DFT results

monoclinic zirconium dioxide (P21/c), Rh(Zr) center, charge -2, spin 1/2, about C1 symmetry, nucleus: Zr with 7 O at 1.98 to 2.27 Å, 3.26 Å from the atom with the most spin by HSE06 hybrid DFT (remark: hardly checked against measurements for such a metal; this charge is never the stable one; the isotropic part lacks core polarization) => axial ⁹¹Zr hyperfine coupling b (A∥ = a + 2b) 0.32 MHz